- Co(C2H8N2)(C2O4) (space group P-1): r2SCAN+rVV10 elastic constant (C45) -3.4 GPa, elastic constant (C46) 4.8 GPa, elastic constant (C56) -8.3 GPa
- LiInNb3Cl9 (space group P-1): DFT (r2SCAN) volume 23 Å³ per atom
- Ba2AgAuZn (space group P21/m): DFT (r2SCAN) permittivity at 633 nm (ε1) -7.1, permittivity at 633 nm (ε2) 10
- AgInTe2 (space group I-42d): r2SCAN+rVV10 gap slope with pressure 52.8 meV/GPa, calculated gap slope with log volume -2.36 eV, calculated least direct gap slope with log volume -2.36 eV, hydrostatic bulk modulus 44.7 GPa [experimental value: bulk modulus = 29.6 GPa (chalcopyrite)]
- NaPuTe2 (space group R-3m): r2SCAN+rVV10 net magnetic moment 1.2 μB per atom
- Y2Ir3PdGa4 (space group P-4m2): DFT (r2SCAN) mean Bader basin volume (Y) 15.4 Å³, mean Bader basin volume (Ir) 24.9 Å³, mean Bader basin volume (Pd) 19.0 Å³, mean Bader basin volume (Ga) 13.7 Å³
- CsHg2MnI8 (space group P-1): r2SCAN+U+rVV10 plasma frequency 0.96 eV, rms Fermi velocity 1.58 ×10⁵ m/s, resistivity times mean free path 94.8 ×10⁻¹⁶ Ω m², lowest plasma frequency 0.42 eV, highest plasma frequency 1.35 eV, resistivity times mean free path along best axis 59.3 ×10⁻¹⁶ Ω m²
- YGaAl (space group Pnma): DFT (r2SCAN) absorption of a small sphere in water (400 to 700 nm) 12 μm²/μm³, absorption of a small sphere in water (700 to 1350 nm) 5.3 μm²/μm³